Calculated properties

1. CsYUSe$_5$ in No. 63: r2SCAN+rVV10 mean Bader charge (Cs) 0.80 e, mean Bader charge (Y) 1.95 e, mean Bader charge (U) 1.97 e, mean Bader charge (Se) -0.94 e
2. Zr$_4$IrPd$_3$ in No. 6: DFT-r2SCAN volume 19 Å³/atom
3. Pt$_5$Ga$_2$Al in No. 55: DFT-r2SCAN states at the Fermi level 0.27 per eV per atom
4. CaMg$_2$Si$_2$ in No. 139: DFT-r2SCAN states at the Fermi level 0.28 per eV per atom
5. C$_{11}$H$_{16}$N$_4$O in No. 2: r2SCAN+rVV10 electron mass (at 27° from the normal to the ac plane) 2.0 m_e, electron mass (at 8° from [111]) 2.9 m_e, electron mass (at 27° from the normal to the bc plane) 13 m_e
6. Sr2PdCuAl4 in Amm2: DFT-r2SCAN absorption of a small sphere in water (400 to 700 nm) 22 μm²/μm³, absorption of a small sphere in water (700 to 1350 nm) 7.3 μm²/μm³
7. RbOH·3H2O in P21/c: r2SCAN+rVV10 shifted to the HSE06 gap onset of direct absorption at 1 per μm 6.69 eV, calculated onset above band gap 0.27 eV, onset of direct absorption at 10 per μm 7.73 eV, direct absorption at 589 nm 0.00 per μm, efficiency of an ideal solar cell 0.5 μm thick by direct absorption 0.0 %
8. Lu$_2$WO$_6$ in No. 13: r2SCAN shifted to the HSE06 gap onset of direct absorption at 1 per μm 4.79 eV, calculated onset above band gap 0.05 eV, onset of direct absorption at 10 per μm 4.97 eV, direct absorption at 589 nm 0.00 per μm, efficiency of an ideal solar cell 0.5 μm thick by direct absorption 0.0 %
9. Na$_2$CaMgSb$_2$ in No. 26: DFT-HSE06 calculated band gap 1.5 eV
10. RbAu$_3$S$_2$ in No. 164: r2SCAN+rVV10 distance to the next valence band 0.00 eV
11. MgTi3N in Pm-3m: DFT-r2SCAN mean Bader basin volume (Mg) 6.1 Å³, mean Bader basin volume (Ti) 17.7 Å³, mean Bader basin volume (N) 13.9 Å³
12. Y$_2$Sc$_2$Rh in No. 15: DFT-r2SCAN states at the Fermi level per eV per atom of its element (Y 4d) 1.09, states at the Fermi level per eV per atom of its element (Sc 3d) 0.84, states at the Fermi level per eV per atom of its element (Rh 4d) 0.18